DFT results

[r2SCAN+rVV10] C₆H₁₈I₂N₂Pd [C2/m] (remark: doubtful): hole mass (harmonic mean over directions) = 1.876 m_e
[rVV10] C24H20Si [P-421c]: hole mass (harmonic mean over directions) = 2.679 m_e